Cd5ZnTeS3Se2 (Cm) by r2SCAN meta-GGA -> mean electron mass 0.12 electron masses